Calculated properties

Formula  Symmetry  Method  Remark  Formation energy [eV atom⁻¹]  expt.
TaW5Pt2  P-4m2, tetragonal  PBEsol  -  -0.1  -
L12 Cu3Zn  -  AM05  doubtful: it includes the strain energy of another functional's geometry  -0.1  Cu3Zn (phase not stated): formation enthalpy -30.1 kJ/mol (298 K)
MgCdSSe  Cm, monoclinic  PET-OMAD-S (machine-learned potential)  -  -1.0  -
CaPb4Te2Se3  Cm  PBEsol  -  -0.7  -
Y5CuGa4  P4/mmm, tetragonal  SG4  doubtful: it includes the strain energy of another functional's geometry  -0.6  -
YAlSi  I41md  r2SCAN+SOC  doubtful: it includes the strain energy of another functional's geometry  -0.7  -
Y3LuS4Te2  C2, monoclinic  PBEsol  doubtful: it relaxed to a cell whose proportions differ from the given one's by over 8%  -1.9  -
MgZn2-type ScRe2  -  PBEsol  -  -0.3  -
Ba2Pt2Al  R-3m  HSE06  doubtful: it includes the strain energy of another functional's geometry  -0.9  -
Ag7AuSn  Imm2, orthorhombic  HSE06  -  0.0  -
Ag2PbMnCl6  R-3, rhombohedral  r2SCAN+rVV10  doubtful: it includes the strain energy of another functional's geometry  -1.2  -
Sc2BiO2  I4/mmm, tetragonal  MS-B86bl  doubtful: it includes the strain energy of another functional's geometry  -2.5  -
K2Na2Ag2SbBi  Pm, monoclinic  BEEF-vdW  -  -0.3  -
Hf2Te3SCl4  Cm, monoclinic  rev-vdW-DF2  -  -1.3  -
Ba6S5  C2/m  r2SCAN  -  -2.2  -
Cr2ZnC  R-3m, rhombohedral  MACE-MPA-0 (machine-learned potential)  -  -0.1  -
Hf2ZrC2N  P3m1, trigonal  HSE06  doubtful: it includes the strain energy of another functional's geometry  -1.4  -
HfTaGe  I4/mmm, tetragonal  HSE06  doubtful: it includes the strain energy of another functional's geometry  -0.7  -
CsKCd2P2  P-3m1  HSE06  -  -0.4  -
Ta2Te3  P2_1/m, monoclinic  HSE06+D3(BJ)  doubtful: it includes the strain energy of another functional's geometry  -0.4  -
Mg3HfZr2Ni3  Amm2  SevenNet-0 (machine-learned potential)  doubtful: it relaxed to a cell whose proportions differ from the given one's by over 8%  -0.2  -
SnSiGe2  Imm2  LDA  doubtful: it includes the strain energy of another functional's geometry  0.1  -
Ba3Sr3TiO8  C2/m, monoclinic  PBEsol  -  -2.8  -
SnGe2Si4C3  Cm, monoclinic  PET-MAD-S 1.6 (machine-learned potential)  -  0.3  -